Formula, Method, Remark, "Surface reaction energy ΔE, each adsorbate in its own cell [eV]"
the reaction CHC(O)O* → CC(O)O* + H* on Mo(110), r²SCAN+rVV10//rev-vdW-DF2, not checked against measurements, -0.40
surface reaction cyclo[CH2CH2CH2CH2CH2](ads) → cyclo[CH2CH2CH2CH2CH](ads) + H(ads) on Ru(0001), rev-vdW-DF2, not checked against measurements, -0.22